First-principles data

SrBaRbO₆Br [No. 160] was studied in MACE-MPA-0 (machine-learned potential), where its mean atomic volume equals 18.0 Å3/atom.